When LiPdH [I41md, no. 109] is calculated with linear response in r2SCAN, the electron-phonon mass enhancement parameter λ at the r2SCAN level is 0.54.